{"compound": "LaTa7O19", "space_group": "P-6c2", "system": "(0001) surface plane", "method": "r2SCAN", "adsorption energy E_ads of NH3 on a surface metal or metalloid cation [eV]": -2.24}